SevenNet-0 (machine-learned potential) gives Cu4 Ge1 Se6 Ti1 (space group No. 8) a G_Hill of 12.70 GPa, a Young's modulus (Voigt–Reuss–Hill average) of 35.41 GPa, a maximum zone-centre vibrational frequency of the computational cell of 328.2 cm⁻¹, an isotropic Poisson ratio (VRH) of 0.394, a vL (polycrystal) of 3.713 km s⁻¹ and a transverse wave speed cT in a polycrystalline solid of 1.552 km s⁻¹.